{"formula": "Cd3(PO4)2", "sg": "P2_1/c", "xc": "r²SCAN", "formation energy per atom [eV/atom]": -2.04}
{"formula": "Pd2CuAl4", "sg": "P4/mmm", "xc": "r²SCAN", "formation energy per atom [eV/atom]": -0.60}
{"formula": "Nb4W2Mo3", "sg": "P-3m1", "xc": "r²SCAN", "formation energy per atom [eV/atom]": -0.12}
{"formula": "CoSbSe", "sg": "P2/m", "xc": "r²SCAN", "formation energy per atom [eV/atom]": -0.18}
{"formula": "NaPtCu", "sg": "P4/nmm", "xc": "r2SCAN+rVV10", "formation energy per atom [eV/atom]": 0.12}
{"formula": "NbNiSi", "sg": "Pnma", "xc": "r²SCAN", "formation energy per atom [eV/atom]": -0.76}
{"formula": "TlHoTe4", "sg": "P4/nbm", "xc": "r2SCAN+rVV10", "formation energy per atom [eV/atom]": -0.81}
{"formula": "PrCdAsO", "sg": "P4/nmm", "xc": "HSE06+D3", "formation energy per atom [eV/atom]": -1.86}
{"formula": "cubic HfO2", "sg": "Fm-3m", "experiment": "HfO2 (monoclinic, P21/c): formation enthalpy = -1144.7 kJ/mol (298 K)", "xc": "r2SCAN0", "formation energy per atom [eV/atom]": -3.81}
{"formula": "TiGe16Si15S48", "sg": "P1", "xc": "r2SCAN+D4", "formation energy per atom [eV/atom]": -0.57}
{"formula": "Nb8Ni2PdSb4", "sg": "I-42m", "xc": "r²SCAN", "formation energy per atom [eV/atom]": -0.34}
{"formula": "Rh2InSi", "sg": "Pmmn", "xc": "r2SCAN+rVV10", "formation energy per atom [eV/atom]": -0.68}
{"formula": "CaAlSiN3", "sg": "P2_1", "xc": "HSE06", "formation energy per atom [eV/atom]": -1.39}
{"formula": "Ba4VN4", "sg": "P-1", "xc": "r²SCAN", "formation energy per atom [eV/atom]": -1.04}
{"formula": "BiAsTe3", "sg": "Pnma", "xc": "r2SCAN+D4", "formation energy per atom [eV/atom]": -0.09}
{"formula": "MoIr3", "sg": "Pm-3m", "xc": "r²SCAN", "formation energy per atom [eV/atom]": -0.29}
{"formula": "Li2CuP", "sg": "P6_3/mmc", "xc": "r²SCAN", "formation energy per atom [eV/atom]": -0.64}
{"formula": "PbMg4Fe3P16O48", "sg": "P-1", "xc": "r2SCAN+U", "formation energy per atom [eV/atom]": -2.47}
{"formula": "Mn6Co5Ga", "sg": "Cmmm", "xc": "r²SCAN", "formation energy per atom [eV/atom]": -0.19}
{"formula": "Cr5Si", "sg": "Cmmm", "case": "no spin", "xc": "r²SCAN", "formation energy per atom [eV/atom]": 0.03}
{"formula": "CsAuSnSe3", "sg": "C2/m", "xc": "HSEsol", "formation energy per atom [eV/atom]": -0.67}
{"formula": "Ba3TaNbO7", "sg": "I4mm", "xc": "r²SCAN", "formation energy per atom [eV/atom]": -3.09}
{"formula": "Zr2SiAs3", "sg": "P-4m2", "xc": "r²SCAN", "formation energy per atom [eV/atom]": -0.90}
{"formula": "La2Al17", "sg": "R-3m", "xc": "r2SCAN+rVV10", "formation energy per atom [eV/atom]": -0.18}
{"formula": "BiIrO4", "sg": "P2_1/c", "xc": "r²SCAN", "formation energy per atom [eV/atom]": -1.01}
{"formula": "Ba2In2Bi3", "sg": "C2/m", "xc": "r2SCAN+rVV10", "formation energy per atom [eV/atom]": -0.70}
{"formula": "AgIn2I3", "sg": "Pnma", "xc": "r2SCAN+rVV10", "formation energy per atom [eV/atom]": -0.41}
{"formula": "Tb2Ag2GaAl3", "sg": "P2/m", "case": "no spin", "xc": "r²SCAN", "formation energy per atom [eV/atom]": -0.46}
{"formula": "Cs8Sm8TiGe7Se32", "sg": "P1", "xc": "HSEsol", "formation energy per atom [eV/atom]": -1.38}
{"formula": "Na15TlPt8H16F64", "sg": "C2", "xc": "r²SCAN", "formation energy per atom [eV/atom]": -2.09}
{"formula": "NpNi4Pt", "sg": "F-43m", "xc": "r²SCAN", "formation energy per atom [eV/atom]": -0.33}
{"formula": "La2Pd5Ge2", "sg": "P4/mmm", "xc": "r²SCAN", "formation energy per atom [eV/atom]": -0.85}